Compound  Space group  System  Method  Remark  Result
pair of neutral Ir and Bi atoms in vacuum  -  energies in the center-of-mass system, collision at zero impact parameter, lowest state found  scalar-relativistic MP2  not checked against measurements; lacks spin-orbit coupling, which matters here; far from CCSD(T), as second order isn't enough  distance of closest approach (at 1 eV) 1.916 Å; distance of closest approach (at 3 eV) 1.864 Å; distance of closest approach (at 10 eV) 1.741 Å
cubic iridium (Ir)  Fm-3m  Ti_Ir–O_Ir pair (with O off-center), separated by 4.29 Å, their lattice sites by 4.72 Å, 1 host atom adjacent to both, 3 Ir around O, 108-site supercell  PBEsol on rescaled r2SCAN geometries  the same calculation in r2SCAN missed its lab check on indium's pairs in Cu and Ag; may include binding to the vacancy beside O; the interaction reaches far, so further shells and periodic images may matter  binding energy (positive if they attract) 0.044 eV
bare Mo(110) surface  -  surface Mo atom (bonded to 10 Mo, and to C and Si of the adsorbate; 0.1 Å above the adsorbate-free surface's top heavy atom) beside reacted SiMe3(NMe2) (split into C4H12NSi (on Mo) and CH3 (on Mo)), surface coverage 0.89 nm⁻²  RPBE ΔSCF on r2SCAN+rVV10 geometries  its lab check passed, but had no case like this; other products may be lower  core-level Mo 3d5/2 binding energy (from the Fermi level, calibrated to one measured line) 227.78 eV; core-level Mo 3d5/2 binding-energy shift (relative to the substrate's own line) -0.12 eV
a free-standing (111) film of 5 cation layers cut from polar orthorhombic (Pca21) ZrO2  -  polar axis c, with 1 × (O²⁻ added on the positive face and O²⁻ taken off on the negative face) per 46 Å² cell  r2SCAN+rVV10  not checked against measurements; includes the effect of the field from its faces' net charge  excess stress per face along the cell's 7.17 Å edge (positive if tensile) 5.55 N/m; excess stress per face perpendicular to the cell's 7.17 Å edge (positive if tensile) 2.36 N/m; magnitude of the shear excess stress per face along the cell's 7.17 Å edge 0.18 N/m
polar orthorhombic (Pca21) ZrO2 with Ti on 6.25% of the cation sites  -  clamped to the polar phase's (111) plane at -3% biaxial strain, in its own lowest orientation, one quasi-random Zr30Ti2O64 cell  r2SCAN+rVV10  -  mean Bader charge of Ti 2.35 e; mean Bader charge of Zr 2.68 e; mean Bader charge of O -1.33 e
SiBr3Cl(ads) on TiSi(210) (Si-term., b < c < a)  -  -  detailed balance with unit sticking on optB88-vdW//rev-vdW-DF2  the same calculation in rev-vdW-DF2 missed its lab check on binding energies  log10 of the desorption rate constant in s⁻¹ (200 °C) 8.5; log10 of the desorption rate constant in s⁻¹ (300 °C) 9.9; log10 of the desorption rate constant in s⁻¹ (400 °C) 10.8
cubic Li2PtIn  F-43m  -  hybrid DFT (HSE06)  not checked against measurements  ballistic conductance per area (across the (001) plane) 0.830 ×10¹⁵ S/m²; ballistic conductance per area (across the (110) plane) 0.789 ×10¹⁵ S/m²; ballistic conductance per area (across the (111) plane) 0.800 ×10¹⁵ S/m²; ballistic conductance per area (mean over all planes) 0.805 ×10¹⁵ S/m²
gaseous C6H7 (SMILES [CH2]C1=CC=CC1)  -  -  ωB97M-V//ωB97X-D3(BJ)  not checked against measurements  adiabatic electron affinity 0.54 eV
amorphous mixed oxide of indium, gallium and zinc in the atomic proportions 2:1:3  -  In atom (bonded to 6 O; 3.62 Å from the defect) at an O vacancy (charge 0; the missing O was bonded to 1 In and 2 Zn; nearest metals In at 1.2 Å, Zn at 2.3 Å, Zn at 2.4 Å, In at 3.0 Å and Zn at 3.1 Å)  DFT (r2SCAN)  such values missed their lab check, which had only other elements; a learned potential made the glass; includes a lasting rearrangement of the glass  quadrupole coupling C_Q of ¹¹⁵In -233 MHz; field-gradient asymmetry η 0.29
Pd adatom on a free-standing 1T-TiS2 monolayer with a nearest-neighbour S divacancy across the layer, one vacancy in the top and one in the bottom face  -  at its most stable site  r2SCAN+rVV10  the spin state depends on the k-mesh  Hirshfeld moment of Pd 0.00 μB; net spin moment 1.76 μB
2×1 reconstruction of the clean Ge(001) surface  -  reaction SiHCl3(g) → SiCl3* + H* (dissociative adsorption) at neighbouring atoms of two dimers in one row (bare Ge and bare Ge), slab model with a 2.56 nm² lateral cell  HSE06-D3(BJ)//r2SCAN+rVV10  not checked against measurements  adsorption energy before reaction (negative if bound) -0.60 eV; reaction energy (from the separated reactants to the product) -1.69 eV
pair of neutral V and Ta atoms in vacuum  -  different orbitals for different spins, lowest state found  scalar-relativistic r2SCAN  -  expectation value of S² (0.3 Å apart) 2.02; expectation value of S² (0.35 Å apart) 2.02; expectation value of S² (0.4 Å apart) 0.00; expectation value of S² (0.45 Å apart) 0.00; expectation value of S² (0.5 Å apart) 0.00; expectation value of S² (0.6 Å apart) 0.00
second transition state in the aqueous cleavage of the Si-N bond of Si(OH)3-NH2 (a cluster model of silicon nitride) by F⁻  -  3 further explicit waters, etchant at 1 mol/L, associative path; at this point: H transfer  B3LYP-D4/C-PCM  -  Si-N distance (bond to the leaving group) 1.852 Å; magnitude of the imaginary frequency 989 cm-1
aqueous cleavage of the Si-Si bond of Si(OH)3-SiH2CH3 (a cluster model of carbon-doped silicon) by OH⁻  -  3 extra explicit H2O, [etchant] = 1 M, associative alternative to the lowest pathway found  DLPNO-CCSD(T)/CBS//B3LYP-D4 plus ωB97M-V/SMD solvation  this method missed its lab check  Gibbs energy barrier at 25 °C (largest rise from the reactants or any minimum reached first) 53.5 kJ/mol
Zr adatom defect on a suspended 1T-ZrSe2 monolayer  -  -  rev-vdW-DF2  such values missed their lab check  transition level above valence band (-1/-2) 0.71 eV; transition level below conduction band (-1/-2) -0.25 eV; transition level relative to the vacuum level (-1/-2) -5.05 eV
TiN  Fm-3m  under a constant hydrostatic pressure of 4 GPa, in tension along [111], other stresses relaxed, stress and strain counted from the hydrostatic state  DFT (r2SCAN)  -  true tensile stress (at 1% tensile strain) 4.67 GPa; true tensile stress (at 2.5% tensile strain) 11.5 GPa; true tensile stress (at 5% tensile strain) 22.6 GPa; true tensile stress (at 7.5% tensile strain) 33.3 GPa; true tensile stress (at 10% tensile strain) 43.7 GPa; true tensile stress (at 12.5% tensile strain) 53.5 GPa